DFT results

formula; symmetry; case; theory; remark; result
RuRh4Pt7; P-3m1, #164; substitutional palladium on the rhodium site (PdRh) (site 1 of 2), 6.25% Pd; r2SCAN; -; "length of lattice vector a 2.749 Å; c-axis lattice parameter 26.87 Å; avg. dopant–NN distance (12 neighbors) 2.756 Å; volumetric strain based on volume per atom 0.187 %"
CeAu4Zn2; I4/mmm; (100) surface, 10.4 Å film; r2SCAN; doubtful: it includes the strain energy of another functional's geometry; E_surf 1.14 J/m2
(110)-oriented MgZrRhZn surface; F-43m, #216; 9.1 Å film; HSE06; -; calculated E_gap 0.00 eV
WSi2C3; I-4m2, #119; -; r2SCAN; -; "length of lattice vector a 3.110 Å; c-axis lattice parameter 14.02 Å; crystal density 6.763 g/cm³; average nearest-neighbor distance 1.921 Å; shortest interatomic distance 1.894 Å"
Sc6FeZn5; C2/m, #12; substitutional yttrium on the scandium site (YSc) (next to 1 Fe, 6 Sc and 7 Zn), 1 in 12; vdW-DF3-opt1; -; DOS within ~0.4 eV of EF 0.708 states/eV per atom
Hf2Ta3VC6; P3m1, #156; neutral tantalum vacancy (Vac_Ta) (site 2 of 3), 48-atom cell, from the pure elements; WC; doubtful: it includes the strain energy of another functional's geometry; energy of formation 5.93 eV
CaGa4O7; C2/c, #15; substitutional rhodium on the gallium site (RhGa) (site 2 of 2), 1 in 8; r2SCAN; -; substitutional energy 5.58 eV
GeAsSe; C2/m, #12; 2D sheet, 1 layer; r2SCAN+D3(BJ)-ATM; -; ionization potential 4.91 eV